* ordered NaCl₀.₆Br₀.₄(100) surface in C2/m, film thickness 13.6 Å: HSE06@PBE calculated energy gap 5.6 eV
* ordered GaP₀.₇₅As₀.₂₅ in P4̄m2, neutral v_P center (site 2 of 2), 32 atoms per supercell, pure elements as reference: optB88-vdW (remark: doubtful: it includes the strain energy of another functional's geometry) ΔEf 3.1 eV